Calculated properties

HCO adsorbed on Ru(0001) precovered with 2.9 PF3 per nm², 1.02 nm² cell | optB88-vdW//rev-vdW-DF2 (remark: the same calculation in rev-vdW-DF2 missed its lab check on clean surfaces; an adsorbed state may be short-lived) | adsorption energy penalty vs. the clean surface (positive = weaker binding): -0.02 eV
HCO adsorbed on Rh(211) precovered with 1.7 hfac per nm², 1.78 nm² cell, hfac: hexafluoroacetylacetonate | RPBE//rev-vdW-DF2 (remark: the same calculation in rev-vdW-DF2 missed its lab check on clean surfaces; the layer has a lower arrangement that the search missed; the search may have missed a lower arrangement of the layer; the clean surface's cell may differ in width) | adsorption energy penalty vs. the clean surface (positive = weaker binding): -0.38 eV
MoO2(acac)2 adsorbed on Mo(321) precovered with 5.4 CO per nm², 1.67 nm² cell, acac: acetylacetonate | RPBE//rev-vdW-DF2 (remark: the same calculation in rev-vdW-DF2 missed its lab check on clean surfaces; an adsorbed state may be short-lived) | adsorption energy penalty vs. the clean surface (positive = weaker binding): 2.37 eV